Calculated properties

Calculations on Mn2(BO3)(CO3) [P1] with DFT-r2SCAN yield a calculated Eg (direct) of 0.54 eV.
With rev-vdW-DF2, we obtain for cubic tin telluride a total magnetic moment per atom of 0.00 μB/atom.